Computed values

Q: What does HSE06 give for Cu₃Ba₂Tl₂F₁₂ in Pn-3?
A: The calculated E_gap is 4.22 eV.

Q: What does r2SCAN0 give for SnCa₈Ba₇O₁₆ in Pm?
A: The calculated E_gap is 4.43 eV.

Q: What does r2SCANh give for Ir₁₅TbLa₁₆O₄₈ in P1 (remark: 4f levels left out)?
A: The calculated E_gap is 1.95 eV.

Task: estimate the HSE06 result for Al₂KO₂N in Amm2.
Answer: calculated E_gap 5.17 eV

Task: estimate the HSE06 result for CsLi17Nb18O36 in P-3.
Answer: calculated E_gap 0.76 eV

Task: estimate the r2SCAN+rVV10 result for InHg₂Sr in Fm-3m.
Answer: calculated E_gap 0.00 eV

Q: What does r2SCAN give for Al₃Cu₂Ni in R-3m?
A: The calculated E_gap is 0.00 eV.

Q: What does r2SCAN give for Hf19C12Te5 in P-62m?
A: The calculated E_gap is 0.00 eV.

Q: What does HSE06 give for Mg₃CaO₄ in Cmmm?
A: The calculated E_gap is 5.81 eV.

Q: What does HSE06+D3 give for W₄Sb₃As₃Se₈ in P3?
A: The calculated E_gap is 0.80 eV.

Task: estimate the HSE06 result for Mo₃Te₂O₁₅ in Cc.
Answer: calculated E_gap 2.90 eV

Task: estimate the r2SCANh result for IrAl₈In₆TlO₂₄ in P-3m1.
Answer: calculated E_gap 2.05 eV

Q: What does HSE06 give for B₅C₂N₅ in Cc?
A: The calculated E_gap is 1.85 eV.

Q: What does GW (G0W0@r2SCAN) give for Cs₂GeSb₂ in C2/c (start: r²SCAN)?
A: The calculated E_gap is 1.38 eV.

Q: What does HSE06 give for GaHgS₂Cl in Cmc2₁?
A: The calculated E_gap is 2.22 eV.

Q: What does r2SCAN+U give for Cu₂₄PbSr₇O₃₂ in Pmmm?
A: The calculated E_gap is 1.33 eV.